Calculated properties

According to PBE0-D3(BJ)//ωB97X-D3(BJ), the gas-phase ligand exchange Cu(dmap)2 + Al(CH3)2Cl → Cu(dmap)Cl + Al(dmap)(CH3)2 (dmap: 1-dimethylamino-2-propoxide) (remark: not checked against measurements; the saddle lies below the separated products) has an activation enthalpy at 298 K relative to the separated reactants on the doublet surface of -96.2 kJ/mol. According to ωB97X-D3(BJ), the gas-phase proton-transfer reaction Sn(CH3O)3(CH3) + CH3OH → Sn(CH3O)4 + CH4 has a new Sn–O bond length in the first product of 1.94 angstrom, a Mayer bond order of the new Sn-O bond in the first product of 0.92, a first product's Hirshfeld charge on tin of 0.80 e, a H-C bond length in the second product (bond formed by the reaction) of 1.10 angstrom and a Mayer bond order of the second product's new hydrogen–carbon bond of 1.00. At the r²SCAN level, a Ga atom (bonded to 4 O and 1 H; to 4 O without the defect; 1.79 Å from the defect) at interstitial H (charge -1; as H on metal; nearest metals Zn at 1.6 Å, Ga at 1.8 Å, Ga at 2.9 Å, Zn at 3.1 Å and Zn at 3.2 Å) in a-GaZnO (Ga:Zn = 2:1) (remark: not checked against measurements; a learned potential made the glass; usually not the lowest form at this charge; without the cell's charged background, about 0.2 eV higher per unit of positive charge; with the core hole its sign may differ) shows a Ga 1s binding energy shift in the initial-state approximation, relative to the Ga mean in the pristine film of -0.41 eV and a defect-induced initial-state shift in the Ga 1s binding energy of the same atom of -0.02 eV. According to r²SCAN, Sn substituting for Cu at the (112)[1-10] symmetric tilt grain boundary in θ-CuAl2 (substituting on the most compressed Cu site, one solute atom per 0.83 nm²) (remark: not checked against measurements) has a ΔE_seg from a substitutional site in bulk CuAl2 (negative = attractive) of 0.13 eV. According to HSE06 ΔSCF on r2SCAN geometries, La on Al's site next to Si on Al's site in α-Al2O3 (space group R-3c) (charge +1, atom: O with 1 Si at 1.84 Å, 2 Al at 1.85 to 1.92 Å and 1 La at 2.52 Å, 1.8 Å from the defect) (remark: such values missed their lab check) has a ΔE_B(O 1s) relative to the perfect crystal of 0.32 eV. At the PBEsol on HSE06 geometries level, the silicon-calcium pair (Si(Ga)–Ca(Ga)) in beta-gallium oxide (charge +1, spin 1/2, on the Ga site with 4 O at a mean 1.84 Å and the Ga site with 6 O at a mean 2.00 Å, about C1 symmetry, nucleus: Ga with 4 O at 1.83 to 1.87 Å, 4.28 Å from the atom with the most spin) (remark: the isotropic part lacks core polarization) shows a gallium-69 contact hyperfine constant of -7.72 MHz and an axial hyperfine coupling constant b of ⁶⁹Ga (with A∥ = a + 2b) of 1.22 MHz. At the LC-ωPBE-D3(BJ)/SMD//B3LYP-D4 level, peracetic-acid-mediated oxidation of the Si-Si bond of Si(OH)3-Si(SiH3)2GeH3 (cluster model for SiGe) in water (3 further explicit waters, etchant at 1 mol/L, multistep oxidation) (remark: this method missed its lab check) shows a G_rel of the reactant complex (RC) at 25 °C, with the infinitely separated reactants set to zero of 9.6 kJ/mol, a G_rel of the Si–O bond-forming, H-transfer transition state TS1 (25 °C, zero at separated reactants) of 72.8 kJ/mol, a G_rel of the 1st intermediate (adduct, T = 25 °C, referenced to separated reactants) of 65.2 kJ/mol, a relative free energy at 25 °C of the adduct formed as the second intermediate, with the sum of the isolated reactants set to zero of 46.6 kJ/mol, a Gibbs energy of the third transition state relative to the separated reactants (Si-O forming, Si-Si breaking, O-O breaking and H transfer, 25 °C) of 83.5 kJ/mol and a Gibbs free energy of the product complex relative to the separated reactants at 25 °C of -496.7 kJ/mol. According to collision-limit rate theory on PBE0-D3(BJ)//ωB97X-D3(BJ), the gas-phase ligand exchange Zr(N(CH3)2)4 + Zn(C2H5)2 → Zr(N(CH3)2)3(C2H5) + Zn(N(CH3)2)(C2H5) (remark: not checked against measurements; no saddle was found, and the real rate may be far lower) has an upper limit to log₁₀ k at 100 °C (high-pressure limit, k in cm³ molecule⁻¹ s⁻¹) of -19.0, an upper limit to log₁₀ k at 200 °C (high-pressure limit, k in cm³ molecule⁻¹ s⁻¹) of -16.8, an upper limit to log₁₀ k at 300 °C (high-pressure limit, k in cm³ molecule⁻¹ s⁻¹) of -15.3 and an upper limit to log₁₀ k at 400 °C (high-pressure limit, k in cm³ molecule⁻¹ s⁻¹) of -14.3. According to r²SCAN, interstitial N in wurtzite AlN (space group P63mc) (net spin 1 μB at charge -2 and 0 μB at charge -3) (remark: one charge is never the lowest (negative U); such values missed their lab check) has an emission FWHM at 0 K for hole capture in charge state -3 of 0.59 eV. According to binary-encounter-Bethe (BEB) theory on Hartree-Fock orbitals with an ωB97M-V threshold, gaseous Sb(OH)(OiPr)2 (name: hydroxodiisopropoxoantimony) (remark: not checked against measurements) has a rate coefficient for ionization by electron impact (Maxwell–Boltzmann distribution, k_BT_e = 2 eV) of 3.2e-16 m³/s, a rate coefficient for ionization by electron impact (Maxwell–Boltzmann distribution, k_BT_e = 3 eV) of 3.1e-15 m³/s, a rate coefficient for ionization by electron impact (Maxwell–Boltzmann distribution, k_BT_e = 5 eV) of 2.4e-14 m³/s and a rate coefficient for ionization by electron impact (Maxwell–Boltzmann distribution, k_BT_e = 10 eV) of 1.4e-13 m³/s. At the DD-PBE0 on HSE06 geometries level, the indium-cadmium pair (In(Ga)–Cd(Ga)) in hexagonal gallium nitride (charge +1, spin 1, about C1 symmetry, nucleus: N with 3 Ga at 1.93 to 1.95 Å and 1 Cd at 2.20 Å, 3.54 Å from the atom with the most spin) shows a ¹⁴N isotropic hyperfine coupling constant of 5.40 MHz, a nitrogen-14 anisotropic hyperfine parameter (A∥ − a)/2 of 7.94 MHz, a ¹⁴N NQCC of 1.99 MHz and a Voronoi atomic spin population ρ of 0.345 electrons. At the rev-vdW-DF2 level, the surface reaction CH3OH_ads → CH2OH_ads + H_ads on Mo(321) with 10.8 × 10¹⁴ cm⁻² of preadsorbed F (1.11 nm² cell) (remark: not checked against measurements) shows a reaction energy relative to isolated adsorbed species, without coadsorbate interactions of 0.57 eV. According to HSE06 on r2SCAN+rVV10 geometries, beryllium- and oxygen-doped cubic rocksalt Al0.75Sc0.25N (2.08% of cation sites and 2.08% of anion sites, respectively) (stress-free, one quasi-random Al35Sc12BeN47O cell) (remark: not checked against measurements) has a valence band edge relative to the wurtzite VBM, with levels aligned at the anions of 1.06 eV and a LUMO level relative to the wurtzite phase's LUMO, aligned at the anions of -0.66 eV. At the r²SCAN level, interstitial iridium (Ir(i)) diffusion in tantalum nitride (space group No. 189) (remark: not checked against measurements; may not be converged with the cell's size) shows a solution energy at the highest saddle point, relative to bulk Ir of 11.00 eV. According to harmonic transition-state theory on r2SCAN+rVV10//rev-vdW-DF2, the reaction SiCl4* → SiCl3* + Cl* on Si-terminated PtSi(011) (axes b < a < c) precovered with 3.8 CH2CHCH2 per nm² (1.58 nm² cell) (remark: the same calculation in rev-vdW-DF2 missed its lab check on clean surfaces' barriers; the barrier may be too high, as the path starts above the reactants' lowest state; the barrier may be too low, as DFT didn't follow the whole path; may be too fast, as any rise to the separated fragments isn't counted) has a log10 of the rate constant of the forward reaction in s⁻¹ at 200 °C of -3.0, a log10 of the rate constant of the forward reaction in s⁻¹ at 300 °C of -0.2, a log10 of the rate constant of the forward reaction in s⁻¹ at 400 °C of 1.9 and a log10 of the probability of reaction per impinging gas molecule at 300 °C, provided the layer does not block it of -11.7. At the HSE06 (relaxed in HSE06) level, the Cl dopant at the O site of amorphous In-Zn-O with cation ratio In:Zn = 1:2 (at an O site originally bonded to Zn at 1.96 Å, Zn at 2.03 Å, In at 2.06 Å, In at 2.46 Å) (remark: a learned potential made the glass; not checked against measurements; one site in one model; includes a lasting rearrangement of the glass) shows a reaction energy E_r for occupying the vacant O site from ½Cl2 (charge state going from 0 to +1, electron chemical potential at the CBM, negative if downhill) of -1.46 eV and a reaction energy E_r for occupying the vacant O site from ½Cl2 (charge state going from +2 to +1, electron chemical potential at the CBM, negative if downhill) of -3.40 eV. According to RPBE//rev-vdW-DF2, atomic H on mixed-terminated (Al/Ir) IrAl(110) precovered with 15.6 Al/nm² (1.02 nm² cell) (remark: the same calculation in rev-vdW-DF2 missed its lab check on clean surfaces) has an E_form (ref. H2(g)) of -0.02 eV and an E_ads − E_ads(clean surface), positive if weaker of 0.49 eV. At the ωB97M-V/C-PCM//B3LYP-D4 level, the cleavage of the Ge–O bond of Ge(OH)3-OH by F⁻ in water (3 further explicit waters, etchant at 1 mol/L, associative path) (remark: this method missed its lab check) shows a Gibbs free energy of the first transition state (Ge-F bond formation) relative to the separated reactants at 25 °C of 13.3 kJ/mol, a ΔG(separated reactants → intermediate adduct) at 25 °C of -4.9 kJ/mol, a ΔG(separated reactants → TS2) for Ge–O bond cleavage with 2 transfers of H at 25 °C of 53.1 kJ/mol and a Gibbs free energy of the product complex relative to the separated reactants at 25 °C of 31.2 kJ/mol. According to LAK on r2SCAN geometries, an H atom (neighbours Ga at 1.68 Å (which has 4 O), Zn at 1.93 Å (3 O); nearest O at 2.60 and 2.66 Å) at an O vacancy holding one H (charge 0; as H on metal; the missing O was bonded to 1 Ga and 3 Zn; nearest metals Ga at 2.0 Å, Zn at 2.0 Å, Zn at 2.5 Å, Zn at 2.5 Å and Zn at 2.8 Å) in a-GaZnO (Ga:Zn = 1:2) (remark: not checked against measurements; a learned potential made the glass; this form is never the stable one in HSE06) has a one-third of the trace of the ¹H hyperfine tensor of 45.4 MHz, a ¹H hyperfine interaction along the principal axis of weakest coupling of 42.2 MHz, a ¹H A-tensor principal value (middle by absolute value) of 43.7 MHz and an A_max(¹H) (hyperfine principal value of largest magnitude) of 50.4 MHz. According to LAK on r2SCAN geometries, AlN (space group P63mc) doped with 3.0×10²¹ cm⁻³ O (6.25% of the N sublattice) (periodic array of neutral dopants, at the undoped r2SCAN lattice, no spin-orbit coupling) (remark: the same calculation in HSE06 missed its lab check; the sampled k-points may miss some valleys) has an optical effective mass of the conduction electrons of 0.566 mₑ and an unscreened plasma frequency of 2.71 eV. According to DD-PBE0 on HSE06 geometries, Al on Si's site next to B on C's site in 4H-SiC (space group P63mc) (4H polytype, charge +1, spin 1/2, on the hexagonal site of Si and the quasi-cubic site of C, about Cs symmetry, nucleus: C with 3 Si at 1.86 to 1.89 Å and 1 Al at 1.93 Å, 3.38 Å from the atom with the most spin, mean of 2 alike) (remark: this charge is never the stable one; probably depends on the cell's size) has a ¹³C Fermi contact term a of 2.00 MHz, an axial component b of the carbon-13 hyperfine tensor (A∥ = a + 2b) of 3.28 MHz and a Voronoi atomic spin population ρ of 0.029 electrons. According to rev-vdW-DF2//r2SCAN+rVV10, the reaction O-H* + Si2Cl6 → O-Si(SiCl3)Cl2* + HCl (first ligand exchange; SiCl3 = trichlorosilyl) on hydroxylated anatase-phase TiO2 (001), terminal OH site density 4.7 per nm² (1.28 nm² cell) (remark: r2SCAN+rVV10 missed its lab check on barriers; other bonds change too; the saddle may be that of another motion) has an E_a (relative to an intermediate) of 0.46 eV, a ΔE_TS with reactants at infinite separation as reference of -0.02 eV and a barrier for the back reaction out of an intermediate of 0.47 eV. At the r²SCAN level, an In atom (bonded to 6 O and 1 H; to 6 O without the defect; 2.01 Å from the defect) at interstitial H (charge -1; as H on metal; nearest metals Zn at 1.9 Å, In at 2.0 Å, Zn at 2.1 Å, Zn at 2.8 Å and In at 3.3 Å) in a-InZnO (In:Zn = 2:1) (remark: such values missed their lab check, which had only other elements; a learned potential made the glass; usually not the lowest form at this charge; the sign means little, as η is near 1) shows a C_Q (e²qQ/h) of ¹¹⁵In of 109 MHz and a quadrupole asymmetry parameter η of 0.96. According to HSE, a bromine-for-oxygen substitution (Br(O)) in rhombohedral lanthanum aluminate (space group No. 167) (remark: this charge state isn't settled) has a Br–Al nearest-neighbour bond length for charge +1 of 2.28 angstrom, a distance of the Br atom from the lattice site, charge +1 of 0.13 angstrom, a Br–Al nearest-neighbour bond length for charge -1 of 2.26 angstrom and a distance of the Br atom from the lattice site, charge -1 of 0.18 angstrom. According to r²SCAN, potassium diffusing by the vacancy mechanism in silver (space group No. 225) (on Ag's site, paired with a vacancy of Ag) has a Q_B(K, TS) from Bader charge analysis of 0.67 e, a local magnetic moment on K in the transition state of 0 μ_B, a transition-state relaxation volume of 12.6 Å^3 and a shortest K–Ag separation in the transition-state geometry of 2.94 angstrom. At the r²SCAN level, diffusion of the O interstitial or interstitialcy along the Σ5 (310)[001] symmetric tilt grain boundary in rock-salt TiN (remark: not checked against measurements) shows a defect segregation energy, E_seg, from the TiN bulk to the boundary (negative for attraction) of -4.82 eV. According to harmonic transition-state theory on RPBE//rev-vdW-DF2, the HCOOH + Br → HCOO + HBr reaction with all species adsorbed on W(110) has a common logarithm of the rate constant of the forward reaction in s⁻¹ per site, at 200 °C and unit coverages of 0.2, a common logarithm of the rate constant of the forward reaction in s⁻¹ per site, at 300 °C and unit coverages of 2.6, a common logarithm of the rate constant of the forward reaction in s⁻¹ per site, at 400 °C and unit coverages of 4.3 and a log10 of the site-normalized backward rate constant in s⁻¹ at unit coverages, 300 °C of 12.2. At the rev-vdW-DF2 level, the reaction SiCl* + H* → HCl* + Si* on Ni-terminated δ-Ni2Si(100) (axes b < a < c) precovered with 15.3 Si per nm² (1.05 nm² cell) (remark: the barrier may be too high, as the path starts above the reactants' lowest state) shows a transition-state Si–Cl bond length for the bond being broken of 2.62 angstrom, a d(Cl–H) at the transition state for the incipient bond of 1.51 angstrom, a transition-state imaginary-mode wavenumber with immobile slab atoms, sign dropped of 381 cm^-1, a q_ads(TS), net Bader charge of 0.06 e and a zero-point energy correction to the forward activation energy of -0.12 eV. According to HSE06//r2SCAN+rVV10, the removal of one surface atom as SCl2(g) on monolayer MoS2 + 8.6 Cl/nm² adsorbed (1.40 nm² cell) (remark: not checked against measurements; a rebuilt layer, which a real surface needn't reach; an upper bound; its electronic state is in doubt) has a removal energy of the most easily removed site found, with surface species providing any ligands of 1.35 eV. According to RPBE//rev-vdW-DF2, Si3H8(a) → SiH3SiHSiH3(a) + H(a) on Si-terminated TaSi2(10-12) predosed to a coverage of 7.9 Br atoms/nm² (1.53 nm² cell) (remark: the surface itself rearranges; an adsorbed state may be short-lived; the layer has a lower arrangement that the search missed; the layer rearranges into a higher form than its reference, and a lower one may exist; may include a further rebuilding of the surface; only an estimate, as no saddle converged) has an E_TS − E(separately adsorbed products) of 1.28 eV. According to LAK on r2SCAN geometries, an O atom (bonded to 3 In and 1 Zn; 2.79 Å from the defect) at interstitial H (charge -1; as a hydroxyl; nearest metals In at 2.6 Å, In at 2.7 Å, In at 2.7 Å, In at 2.7 Å and In at 2.7 Å) in a-In–Ga–Zn–O with cation ratio In:Ga:Zn = 4:1:1 (remark: such values missed their lab check; a learned potential made the glass; the structure isn't a minimum in HSE06; it may ionize in a larger cell; metals trap two of the electrons, and in HSE06 such forms are almost never as stable as charge +1) has a C_Q(¹⁷O) of 1.64 MHz. At the rev-vdW-DF2//r2SCAN+rVV10 level, the reaction Si3H8(g) → Si2H5* + SiH3* (dissociative adsorption) at two neighbouring top atoms (bare Si and bare Si) on otherwise H-terminated Si(111) (1.15 nm² cell) (remark: r2SCAN+rVV10 missed its lab check on barriers; a lower path may exist) shows a surface reaction barrier from the adsorbed reactant, E_act of 0.59 eV, a ΔE_TS with reactants at infinite separation as reference of -0.06 eV, a reverse activation energy of 2.82 eV and an overall activation energy, largest rise from any state to a later one of 0.59 eV.